DFT results

* wurtzite GaN, arsenic substitutional on nitrogen (AsN), charge +1, spin 1/2, about C1 symmetry, nucleus: Ga with 3 N at 1.92 to 1.93 Å and 1 As at 2.29 Å, 2.29 Å from the atom with the most spin: PBEsol on HSE06 geometries ⁶⁹Ga quadrupolar coupling constant C_Q 14.9 MHz, net spin within the atom's Voronoi cell 0.002 electrons